- Zr3GeO in Cmcm: DFT (r2SCAN) (remark: without LO-TO splitting) highest Γ-point phonon frequency 438 cm⁻¹
- Sr₆SeS₅ in C2/m, #12: r2SCAN+rVV10 rms displacement of Sr along the a axis at 298 K 0.092 Å, RMS atomic displacement (Sr, b axis, 298 K) 0.092 Å, √⟨u_c²⟩ of Sr at 298 K 0.092 Å, rms displacement of Se along the a axis at 298 K 0.091 Å, RMS atomic displacement (Se, b axis, 298 K) 0.091 Å, √⟨u_c²⟩ of Se at 298 K 0.091 Å
- C₁₀H₆CaN₄O₄ in I4₁/amd, #141: r2SCAN and r2SCAN+rVV10 electronic part of the relative permittivity (εel) 2.70, ionic dielectric constant 1.79, refractive index 1.64, double refraction 0.173, reflectivity below the band gap 0.059, electronic polarizability αe 23.2 Å³ per formula unit
- alpha-Zn₃P₂O₈ in C2/c, #15, holes: HSE06 with spin–orbit coupling 300 K Seebeck coefficient when doped to 1e+18 carriers per cubic centimeter 676 μV/K, 300 K Seebeck coefficient when doped to 1e+19 carriers per cubic centimeter 478 μV/K, 300 K Seebeck coefficient when doped to 1e+20 carriers per cubic centimeter 282 μV/K, 300 K Seebeck coefficient when doped to 1e+21 carriers per cubic centimeter 107 μV/K